| crystal | symmetry | case | theory | remark | result |
|---|---|---|---|---|---|
| NiSi2 thermal ALD with alternating Ni(CH2CHCH2)2 and SiH3Cl pulses, Ni(CH2CHCH2)2 first, on Si-terminated NiSi2(111) | - | doses: 10 Pa for 2 s then 100 Pa for 10 s, with 5 s purges | a mean-field microkinetic model on RPBE//rev-vdW-DF2 (worse than guessing on published processes) | this model missed its lab check; growth from the precursor alone may be false; the model has no sink for the precursor's carbon, so any that stays limits growth; saturation is unsure, as dense layers rebuild the surface; no growth of NiSi2, with solid C favoured; that may be false, as this functional puts deposition too far uphill; not yet steady | net number of Ni atoms deposited per unit area per cycle at 200 °C 0.039 atoms/nm²; net number of Si atoms deposited per unit area per cycle at 200 °C 0.00 atoms/nm² |
| copper dialuminide | I4/mcm | vacancy-mediated migration of Ga, replacing aluminum, with an aluminum-site vacancy as its partner | optB86b-vdW on r²SCAN geometries | not checked against measurements; an upper bound; activation energies built on it missed their lab check | activation energy for migration within the (110) plane 0.57 eV; upper limit on the migration energy for diffusion in all three dimensions 0.93 eV; peak energy of the highest impurity–vacancy exchange step, measured from the most strongly bound impurity–vacancy pair 0.41 eV |
| amorphous SiO2 with 4.1 OH per 100 Å² of surface | - | MoO2Cl2 adsorbed on a full inhibitor layer of trimethoxy(phenyl)silane (bound by SiPh(OMe)3 + H* → SiC8H11O2* + CH4O; 2.1 per nm²), less one molecule per cell,, supercell area 1.45 nm², p_gas = 10 Pa | transition-state theory on rev-vdW-DF2//r²SCAN+rVV10 | not checked against measurements; one patch of a glass that a learned potential made; the reference layer relaxed to a lower form; the slab has a lower form; with estimated vibrations | log10 of the equilibrium fractional coverage by the intact molecule at 400 °C, ignoring reactions -7.7 |
| Mo(110) with adsorbed C2H4 and no other surface species or termination layer | - | coverage 0.89 per nm², reacted: split into C2H2 (on Mo) and 2 × H (on Mo), 2 C-H bonds opened | rev-vdW-DF2 | the same calculation in r2SCAN+rVV10 missed its lab check; other products may be lower | adsorption energy of the reacted state relative to the gas-phase molecule (negative if exothermic) -3.00 eV |
| amorphous mixed oxide of indium, gallium and zinc in the atomic proportions 10:1:1 | - | O atom (bonded to 3 In and 1 Zn; 3.14 Å from the defect) at interstitial H (charge +1; as a hydroxyl; nearest metals In at 2.5 Å, In at 2.6 Å, Zn at 2.8 Å, In at 3.1 Å and Ga at 3.3 Å) | HSE06 on r²SCAN geometries | such values missed their lab check; a learned potential made the glass | ¹⁷O quadrupole coupling constant (C_Q) 2.75 MHz |
| H2O adsorbed on hydroxylated hexagonal La2O3(0001), with 10.0 OH per nm² | - | coverage 0.83 per nm², intact | ωB97M-V//r²SCAN+rVV10 | not checked against measurements; one of several forms of this termination; the surface is metastable, as it has a lower form | adsorbate binding energy Eb (more negative = stronger binding) -0.85 eV |
| amorphous InGaZnO4 | - | Ga atom (bonded to 4 O; 3.77 Å from the defect) at interstitial H (charge +1; as a hydroxyl; nearest metals Ga at 2.5 Å, Zn at 2.5 Å, Zn at 2.7 Å, Ga at 2.7 Å and Ga at 2.8 Å) | HSE06 on r²SCAN geometries | such values missed their lab check; a learned potential made the glass; includes a lasting rearrangement of the glass; the sign means little, as η is near 1 | ⁷¹Ga quadrupolar coupling constant C_Q -16.8 MHz |
| the reaction Ti(CH3C(CH2)CH3)(CH3)Cl2* → Ti(CH3)Cl2* + CH3C(CH2)CH3* on Al-terminated Al3Ti(110) | - | - | optB88-vdW//rev-vdW-DF2 | this method puts whole depositions too far uphill | surface reaction energy ΔE, each adsorbate in its own cell 0.15 eV |
| H-terminated Si(111) (one H per surface Si atom) | - | etch step (*Si)GeH3 + H2O(g) → *SiH + GeH3(OH)(g) (H2O breaking the last Ge-Si back bond), cell area 1.15 nm² | r²SCAN+rVV10 | - | Ge-O distance at the transition state (a bond that the reaction forms) 2.02 Å; Si-H distance at the transition state (a bond that the reaction forms) 2.15 Å; oxygen–hydrogen separation in the transition state for the bond that breaks 1.03 Å; germanium–silicon separation in the transition state for the bond that breaks 3.12 Å |
| Zn-Ti co-doped wurtzite Al0.67Sc0.33N with 4.17% Zn and 4.17% Ti on the cation sites | - | stress-free, single Al28Sc16Ti2Zn2N48 special quasirandom structure, collective polarization reversal through the hexagonal-BN-like intermediate | DFT-LDA | not checked against measurements; probably an upper bound | polarization switching barrier 27.3 meV per formula unit |
| LaNi2Si | R-3m | relaxed using the r2SCAN functional | hybrid DFT (HSE06) | - | average Fermi velocity 7.27 ×10⁵ m/s |
| gas-phase dissociation InMe(tBu) → In(tBu) + CH3 | - | - | ωB97M-V//ωB97X-D3(BJ) | not checked against measurements | bond dissociation energy (BDE) at 0 K 1.21 eV |
| gas-phase reaction ZnH(nPr) → ZnH2 + propene | - | - | r²SCAN-D4//PBE0-D3(BJ) | not checked against measurements | reaction enthalpy at 298 K 97.7 kJ/mol |
| H2SO4 attack on a Hf(OH)3-OHf(OH)3 cluster representing HfO2 with Hf–O bond rupture in aqueous medium | - | 3 additional explicit water molecules, 1 M preassociated etchant, incoming ligand binds to the metal first | LC-ωPBE-D3(BJ)/SMD//B3LYP-D4 | this method missed its lab check; the change with temperature is unreliable; the metal has fewer neighbors than in many solids, so may react far more easily than its film; the metal may hold too few waters; ωB97M-V's barriers on metals are below measured ones; forms with a further bridge, which can be much lower, were left out | log10(k_Eyring/s⁻¹) per bond at 80 °C with 1 mol/L pre-associated etchant 4.2; log10(k_Eyring/s⁻¹) per bond at 160 °C with 1 mol/L pre-associated etchant 5.9 |
| amorphous mixed oxide of indium, gallium and zinc in the atomic proportions 1:3:2 | - | O atom (bonded to 2 Ga and 1 Zn at 1.83 to 2.00 Å), non-defective cell, melt-quench realization 2 | r²SCAN with semicore states | such values missed their lab check; a learned potential made the glass | ¹⁷O quadrupole coupling constant (C_Q) 5.37 MHz |
| anion dissociation (AlH2(OH)⁻ → AlH(OH) + H⁻, gas phase) | - | - | ωB97M-V//ωB97X-D3(BJ) | not checked against measurements; the ion is at best metastable | ΔE_diss(0 K) 2.82 eV |
| bare Ru(0001) | - | band of the symmetric Ru-N stretch of N bonded to two C and two Ru (mixed with the motion of the slab's own bonds; one mode per cell) at the reacting site before the step NMe2* + H* → HNMe2 (earlier: HNMe2 dissociates at a bond to H), 1.0 nm² cell | DFT (PBEsol) | - | average interatomic distance in the bonds that stretch 2.112 Å |
| monoclinic HfO2(-111) hydroxylated to 2.3 bridged and 2.3 terminal OH groups/nm² | - | O atom (in C8H11O2Si; bonded to C and Si, and to Hf of the surface; one of 2 alike) of the adsorbed product of the step O-H* + SiPh(OMe)3 → O-SiPh(OMe)2* + MeOH, coverage = 0.76/nm2 | HSE06 ΔSCF on r²SCAN+rVV10 geometries | not checked against measurements; the product may have lower forms | core-level O 1s binding-energy shift (relative to O bonded to C and Si in gaseous SiPh(OMe)3) -0.71 eV |
| the gas-phase reaction InCl2(OSiMe3) → InCl2 + OSiMe3 | - | - | PBE0-D3(BJ) | - | r(In-O), leaving ligand, reactant geometry 1.945 Å; total Mayer-Wiberg bond order to the leaving ligand 0.80; inverse compliance constant of the breaking bond 336 N/m; QTAIM charge of the leaving ligand in the reactant -0.60 e; electronic dissociation energy with fragments kept at their geometries in the reactant 353 kJ/mol |
| gaseous CF3O | - | name: trifluoromethoxy radical | ωB97M-V//ωB97X-D3(BJ) | - | O 2p weight in the excess-electron MO of the relaxed anion 77 %; F 2p weight in the excess-electron MO of the relaxed anion 18 %; excess-electron orbital RMS radius (optimised anion) 1.2 Å |
| β-Si3N4(0001) with 6.0 OH and 6.0 NH per nm² | - | Hf atom (in C6H18HfN3; bonded to 3 N, and to O of the surface) of the adsorbed product of the step O-H* + Hf(NMe2)4 → O-Hf(NMe2)3* + HNMe2, coverage 0.67 per nm² | r²SCAN ΔSCF on r²SCAN+rVV10 geometries | not checked against measurements; the surface is metastable, as it has a lower form; the product may have lower forms; less sure for a transition metal in a compound | XPS chemical shift of Hf 4f7/2 with respect to Hf bonded to 4 N in TDMAHf vapor 0.61 eV; initial-state part of the Hf 4f7/2 shift (relative to Hf bonded to 4 N in gaseous Hf(NMe2)4) 1.24 eV; final-state (screening) part of the Hf 4f7/2 shift (relative to Hf bonded to 4 N in gaseous Hf(NMe2)4) -0.63 eV |
| AlN:Gd (16.7 cat%), layered hexagonal structure with the layers fixed flat | - | fully relaxed, single Al40Gd8N48 SQS | DFT (PBEsol) | not checked against measurements | a-axis lattice parameter 3.429 Å; cell parameter c 4.363 Å |
| vacant Al site on the Al-terminated (11-1) facet of CuAl in the C2/m structure | - | lowest-energy p(1×1) displacement pattern found for the top atoms, Miller indices for β = 125° | r²SCAN + transition-state theory with r²SCAN vibrations | this method missed its lab check on pure metals' adatoms; this form of the face wouldn't be stable in equilibrium; the path runs obliquely to this direction | log10 D_defect (cm²/s) at 300 °C, ⊥ [1-10] -8.8; log10 surface mass diffusivity δD [cm³/s], stoichiometric crystal, across [1-10], 100 °C -24.4; log10 surface mass diffusivity δD [cm³/s], stoichiometric crystal, across [1-10], 300 °C -19.2; log10 surface mass diffusivity δD [cm³/s], stoichiometric crystal, across [1-10], 400 °C -17.8 |
| antipolar orthorhombic Hf0.5Zr0.5O2 (space group Pbca) with substitutional germanium at 3.12% of cation sites and charge-uncompensated vacancies at 3.12% of O sites | - | fully relaxed, single Zr16Hf15GeO62 SQS | DFT (PBEsol) | not checked against measurements | theoretical energy band gap (counting any defect levels) 1.30 eV |